compound & symmetry & functional & G-modulus [GPa] & Young's modulus E [GPa] \\
\hline
Ba₂Sr₆Ti₅Re₃O₂₄ & C2/m & r2SCAN+U & 109 & 274 \\
V11Mn8Al5 & Cmmm & DFT (r2SCAN) & 84 & 198 \\
Mg₄Cd₂Pb₃ & Immm & DFT (r2SCAN) & 19 & 49 \\
MnFeB2 & Amm2 & DFT (r2SCAN) & 188 & 446 \\